Simulation summary

Task: estimate the RPBE//rev-vdW-DF2 result for the reaction Al(CH3CH(CH2)CH3)2(Cp)* → Al(CH3CH(CH2)CH3)(Cp)* + CH3CH(CH2)CH3* on Al/Cu-terminated η2-CuAl(001) (axes b < c < a) (remark: an adsorbate's ring lies on the surface, and has nearly left its metal; the reactant is unbound in this method, so this means little; the top lies below the separated reactants or products).
Answer: forward activation barrier from the adsorbed reactant -0.11 eV

Q: What does rev-vdW-DF2 give for the splitting of Ir(acac)* into Ir(CH3C(O)CHC(CH2)O)* and H* on the (100) surface of iridium (acac: acetylacetonate) (remark: this method missed its lab check)?
A: The forward activation barrier from the adsorbed reactant is 0.59 eV.

Task: estimate the rev-vdW-DF2 result for the reaction Ni(iPr-dad)2* → Ni(iPr-dad)* + iPr-dad* on Al/Ni-terminated NiAl(110) precovered with 1.8 CH3CH(CH2)CH3 per nm² (1.64 nm² cell, iPr-dad: 1,4-diisopropyl-1,4-diazabutadiene) (remark: this method missed its lab check on clean surfaces' barriers; DFT didn't follow the whole path).
Answer: forward activation barrier from the adsorbed reactant 0.93 eV

Q: What does r2SCAN+rVV10//rev-vdW-DF2 give for the reaction Rh(cod)* → Rh(cyclo[CH2CH2CHCHCH2CHCHCH])* + H* on Rh(100) (cod: 1,5-cyclooctadiene) (remark: the same calculation in rev-vdW-DF2 missed its lab check)?
A: The forward activation barrier from the adsorbed reactant is 0.73 eV.

Q: What does r2SCAN+rVV10//rev-vdW-DF2 give for Mo(NH3)Br* → MoBr* + NH3* on the Mo/N-terminated β-Mo2N(001) surface (remark: the same calculation in rev-vdW-DF2 missed its lab check)?
A: The forward activation barrier from the adsorbed reactant is 0.64 eV.

Task: estimate the RPBE//rev-vdW-DF2 result for bond cleavage in NH3* to yield NH2* and H* on Mo(321) with an acetylacetonate adlayer of 1.8 ligands nm⁻² (1.67 nm² cell, acac: acetylacetonate) (remark: the layer has a lower arrangement that the search missed).
Answer: forward activation barrier from the adsorbed reactant 0.88 eV and activation energy of the reverse reaction from the separately adsorbed products 1.62 eV

Q: What does rev-vdW-DF2 give for bond scission in RuCl2(CO)3* to give RuCl2(CO)2* and CO* on Ru(0001) with a pre-existing CH3 adlayer of density 3.9 nm⁻² (1.02 nm² cell) (remark: this method missed its lab check on clean surfaces' barriers; it may split as it lands)?
A: The forward activation barrier from the adsorbed reactant is 0.26 eV.

Task: estimate the optB88-vdW//rev-vdW-DF2 result for the reaction Al(iPr-amd)(CH3)* → Al(CH3)* + iPr-amd* on Co(0001) (iPr-amd: N,N'-diisopropylacetamidinate) (remark: the same calculation in rev-vdW-DF2 missed its lab check).
Answer: forward activation barrier from the adsorbed reactant 0.57 eV

Q: What does r2SCAN+rVV10//rev-vdW-DF2 give for the reaction (Cp)* → cyclo[CCHCHCHCH]* + H* on Si/Ti-terminated C54-TiSi2(131) (axes a < b < c) (remark: the same calculation in rev-vdW-DF2 missed its lab check)?
A: The forward activation barrier from the adsorbed reactant is 1.53 eV.

Task: estimate the r2SCAN+rVV10//rev-vdW-DF2 result for *HfF4 → *HfF3 + *F on the Hf/N-terminated HfN(100) facet (remark: the same calculation in rev-vdW-DF2 missed its lab check).
Answer: forward activation barrier from the adsorbed reactant 1.29 eV and energy of the activated complex relative to the reactant in the gas phase -2.70 eV

Task: estimate the rev-vdW-DF2 result for the reaction CHCCHCHCHC* → CCHCHCHCC* + H* on Al/Ru-terminated RuAl(110) (remark: this method missed its lab check).
Answer: forward activation barrier from the adsorbed reactant 0.91 eV

Task: estimate the r2SCAN+rVV10//rev-vdW-DF2 result for WOCl4(ads) → WCl4(ads) + O(ads) on Si-terminated tetragonal WSi2(112), CH3-precovered at 4.8 nm⁻² (1.24 nm² cell) (remark: the same calculation in rev-vdW-DF2 missed its lab check on clean surfaces' barriers; includes a transfer of charge that depends on the cell, and is probably overstated).
Answer: forward activation barrier from the adsorbed reactant 1.04 eV

Q: What does r2SCAN+rVV10//rev-vdW-DF2 give for Si3H8* → SiH3SiHSiH3* + H* over Ni/Si-terminated NiSi(111) carrying 1.9 dmap/nm² (1.54 nm² cell, dmap: 1-dimethylamino-2-propoxide) (remark: the same calculation in rev-vdW-DF2 missed its lab check on clean surfaces' barriers; an adsorbed state may be short-lived; it may split as it lands; the layer has a lower arrangement that the search missed)?
A: The forward activation barrier from the adsorbed reactant is 0.11 eV.

Q: What does rev-vdW-DF2 give for Si2Cl6* → 2 SiCl3* over Si-terminated Mo3Si(110) bearing 3.0 CO per nm² (1.35 nm² cell) (remark: this method missed its lab check on clean surfaces' barriers; DFT didn't follow the whole path)?
A: The forward activation barrier from the adsorbed reactant is 0.53 eV.

Q: What does r2SCAN+rVV10//rev-vdW-DF2 give for the reaction Ti(N(CH3)2)2* → Ti(CH3NCH2)(N(CH3)2)* + H* on Si/Ti-terminated Ti5Si3(0001) (remark: the same calculation in rev-vdW-DF2 missed its lab check; run without spin, with rev-vdW-DF2's change with spin added; the program warned about an electronic state)?
A: The forward activation barrier from the adsorbed reactant is 0.04 eV.

Task: estimate the optB88-vdW//rev-vdW-DF2 result for the elementary step SiH3Cl* → SiH2Cl* + H* on CoSi2(111) (Si termination) with CO pre-adsorbed at 3.6 per nm² (1.12 nm² cell) (remark: the same calculation in rev-vdW-DF2 missed its lab check on clean surfaces' barriers; DFT didn't follow the whole path).
Answer: forward activation barrier from the adsorbed reactant 0.93 eV, activation energy of the reverse reaction from the separately adsorbed products 1.25 eV and energy of the activated complex relative to the reactant in the gas phase 0.44 eV

Q: What does RPBE//rev-vdW-DF2 give for the surface reaction Si(CH3)3(OH)_ads → Si(CH3)3_ads + OH_ads over W(110)?
A: The forward activation barrier from the adsorbed reactant is 1.03 eV and the energy of the activated complex relative to the reactant in the gas phase is 0.85 eV.

Q: What does RPBE//rev-vdW-DF2 give for bond cleavage in Hf(CH2)(CH3)* to yield Hf(CH3)* and CH2* on the Si-terminated HfSi(210) slab (bulk cell with b < c < a)?
A: The forward activation barrier from the adsorbed reactant is 1.03 eV.

Task: estimate the rev-vdW-DF2 result for the reaction SiH2Cl2* → SiHCl2* + H* on Si-terminated PtSi(011) (axes b < a < c) precovered with 3.8 CH3 per nm² (1.58 nm² cell) (remark: this method missed its lab check on clean surfaces' barriers).
Answer: forward activation barrier from the adsorbed reactant 0.26 eV, activation energy of the reverse reaction from the separately adsorbed products 1.54 eV, energy of the activated complex relative to the reactant in the gas phase -0.16 eV and change in apparent activation energy relative to the clean surface, both measured from the gas phase -0.13 eV

Task: estimate the r2SCAN+rVV10//rev-vdW-DF2 result for SiHCl3* → SiHCl2* + Cl* over Ni-terminated δ-phase Ni2Si(100) (setting b < a < c) carrying 22.9 Ni atoms nm⁻² (1.05 nm² cell) (remark: the same calculation in rev-vdW-DF2 missed its lab check on clean surfaces' barriers; may include the slab's own magnetism; an adsorbed state may be short-lived; it may split as it lands; the saddle is mainly another motion than the bond's breaking).
Answer: forward activation barrier from the adsorbed reactant 0.32 eV

Task: estimate the r2SCAN+rVV10//rev-vdW-DF2 result for AlH3* → AlH2* + H* on Pt(111) (remark: the same calculation in rev-vdW-DF2 missed its lab check).
Answer: forward activation barrier from the adsorbed reactant 0.06 eV and energy of the activated complex relative to the reactant in the gas phase -4.14 eV

Q: What does rev-vdW-DF2 give for the surface reaction CC(O)CC(CF3)O* → CCCC(CF3)O* + O* over θ-CuAl2(101) (Al/Cu termination) (remark: this method missed its lab check; the surface itself rearranges)?
A: The forward activation barrier from the adsorbed reactant is 1.07 eV.

Q: What does RPBE//rev-vdW-DF2 give for the reaction SiF2I2* → SiF2I* + I* on Si-terminated hexagonal MoSi2(10-11) (remark: the reactant is unbound in this method, so this means little)?
A: The forward activation barrier from the adsorbed reactant is 0.54 eV.

Task: estimate the r2SCAN+rVV10//rev-vdW-DF2 result for cyclo[CH(SiCl2)CHCHCHCH]* → cyclo[CH(SiCl)CHCHCHCH]* + Cl* on the Si-terminated (110) surface of Mo5Si3 (remark: the same calculation in rev-vdW-DF2 missed its lab check; the barrier may be too low, as DFT didn't follow the whole path).
Answer: forward activation barrier from the adsorbed reactant 0.44 eV

Q: What does rev-vdW-DF2 give for the reaction H2* → 2 H* on Al-terminated Al3Ta(110) precovered with 2.9 I per nm² (1.4 nm² cell) (remark: this method missed its lab check on clean surfaces' barriers; the saddle is mainly another motion than the bond's breaking)?
A: The forward activation barrier from the adsorbed reactant is 0.71 eV, the activation energy of the reverse reaction from the separately adsorbed products is 1.25 eV and the energy of the activated complex relative to the reactant in the gas phase is 0.65 eV.

Q: What does rev-vdW-DF2 give for the reaction TiF4* → TiF3* + F* on Al-terminated γ-TiAl(110) precovered with 3.7 CH3CH(CH2)CH3 per nm² (1.37 nm² cell) (remark: this method missed its lab check on clean surfaces' barriers; the surface itself rearranges; may include a further rebuilding of the surface)?
A: The forward activation barrier from the adsorbed reactant is 0.84 eV and the change in apparent activation energy relative to the clean surface, both measured from the gas phase is 0.49 eV.

Task: estimate the RPBE//rev-vdW-DF2 result for the splitting of adsorbed HCHO into adsorbed HCO and one hydrogen adatom on the nitrogen-terminated (10-11) plane of epsilon-phase TaN.
Answer: forward activation barrier from the adsorbed reactant 0.71 eV and energy of the activated complex relative to the reactant in the gas phase -1.68 eV